DFT results

AgSi2H2Br [P2_1/m] / HSE06 with spin-orbit coupling where it matters, at 300 K / HSE06 density-of-states hole mass mdh 2.00 m_e
SiAsSe [P21/c] / r2SCAN+rVV10 / cell volume per atom 24.9 Å³/atom
CuZn2Al3O8 [R-3m], (11-23) surface / r2SCAN meta-GGA / surface energy per unit area 1.77 J/m2
Li2ZnGeSe2S2 [C2], (121) surface / r2SCAN+rVV10 (remark: from the mean of two faces 0.3 eV apart; a learned potential puts a cut that couldn't be used 0.06 J/m² lower) / χ (semilocal DFT) 4.02 eV / semilocal IP 6.70 eV
Ca2Hf3O8 [P-1] / HSE06 hybrid DFT / computed minimum direct energy gap 5.64 eV / crystal density 7.14 g/cm³ / formation energy with respect to competing phases 49 meV atom⁻¹
TiTaOs2 [Fm-3m] / r2SCAN meta-GGA / formation enthalpy -0.57 eV per atom
Li7Ag2Ta15O44 [R3] / r2SCAN meta-GGA / net magnetization 0.00 μB per atom
Li4AlO2 [R-3m], (0001) surface / r2SCAN meta-GGA / surface energy per unit area 0.84 J/m2
Fe3(BO3)2 [Pnnm], (011) surface, slab: large / the study of adsorption in HSE06+D4 (starting from r2SCAN's structures) / adsorption energy E_ads of CO calculated using HSE06 with the D4 dispersion correction -0.50 eV
Zr3Ta6PbSnC7 [P-3m1] / r2SCAN meta-GGA / crystal density 11.53 g/cm³ / formation energy with respect to competing phases 51 meV atom⁻¹ / cohesive energy 7.60 eV per atom / DOS(EF) 0.31 per eV per atom
CdIn2SnAs4 [I-42m] / HSE06+D3 / net magnetization 0.00 μB per atom
GaO(OH) (gallium oxide hydroxide) [P6_3mc] / r2SCAN+rVV10 / crystal density 4.85 g/cm³ / formation energy with respect to competing phases 79 meV atom⁻¹ / cohesive energy 4.44 eV per atom; vs expt.: GaO(OH) (orthorhombic, Pnma): density = 5.23 g/cm³ (298 K)